First-principles data

a (100)-oriented monoclinic HgC4N2H4Br2 surface [C2/m] (11.9 Å thick film) was studied in HSE12s, where its calculated smallest direct gap equals 3.437 eV.

monoclinic MoTa2HfC4 [C2/m] was studied in rMS-RPBEl, where its electronic density of states near the Fermi level (within about 0.2 eV) equals 0.377 states/eV per atom.

A neutral V_Sc center (next to 4 Cu, 3 Ru, 6 Sc and 1 Zn) in rhombohedral ZnCu2RuSc4 [R-3m] (32-atom host supercell, chemical potentials taken from the elemental phases) was studied in r2SCAN, where its E_form equals 3.1 eV.

a (010)-oriented orthorhombic SnSeTe surface [Pnma] (4.0 Å thick film) was studied in r2SCAN (remark: doubtful), where its electronic density of states near the Fermi level (within about 0.2 eV) equals 0.993 states/eV per atom.

a (11-20)-oriented trigonal Co3Ru5 surface [P3m1] (6.6 Å thick film) was studied in PBEsol, where its surface energy equals 3.4 J m⁻².

a (10-10)-oriented hexagonal NiPdGe surface [P-62m] (16.1 Å thick film) was studied in r2SCAN+rVV10 (remark: doubtful: it includes the strain energy of another functional's geometry), where its surface energy equals 1.9 J m⁻².

A (11-20) surface slab of CuMg2Ca2 (around 8 Å in thickness, indices relative to the ordered structure's axes, outermost Ca exchanged for Li) was studied in AM05, where its workfunction equals 2.9 eV.

Within HSE06, cubic Al2CuPt [Fm-3m] is found to have an electronic density of states near the Fermi level (within about 0.4 eV) of 0.177 states/eV per atom.

Within SevenNet-l3i5 (machine-learned potential), a neutral V_B center (site 3 of 3) in orthorhombic MoNbTa2B4 [Amm2] (24-atom host supercell, chemical potentials taken from the elemental phases) is found to have an E_form of 1.8 eV.

monoclinic Lu4Te3S2O2 [C2] was studied in PBEsol (remark: doubtful: the cell and its end members may not have kept one structure), where its energy relative to the composition-weighted average of Lu4Te3S4 and Lu4Te3O4 in their C2/m forms equals 127.7 meV atom⁻¹.

Within BEEF-vdW, a Sc_Ba center in hexagonal TaBaSe3 [P6_3/mmc] (site fraction 1/6) (remark: doubtful: it includes the strain energy of another functional's geometry) is found to have a substitution energy E_sub of 1.9 eV.

trigonal ZnIr2Y3Mg3 [P31m] was studied in r2SCAN, where its cell length a equals 7.402 angstrom and its c equals 3.981 angstrom.

Within OFR2, a neutral Cu_Y center in hexagonal CuY3Mg3Si2 [P-62m] (27-atom host supercell, chemical potentials taken from the elemental phases) (remark: doubtful: it includes the strain energy of another functional's geometry) is found to have an E_form of 2.9 eV.

A Te_As center in rhombohedral BaLi4As2 [R-3m] (site fraction 1/14) was studied in N12, where its substitution energy E_sub equals -0.5 eV.

Au substituting for Mg in Mg6SiO8 [Fm-3m] (1 in 12) was studied in PBEsol+D3 (remark: doubtful), where its total spin moment ms of the cell equals 0.500 μB and its largest local spin magnetic moment μ_spin equals 0.244 μB.

Y3AuZn2 [P-3m1] was studied in PBEsol, where its lowest zone-centre optic mode frequency (negative when imaginary) equals 45.86 cm⁻¹.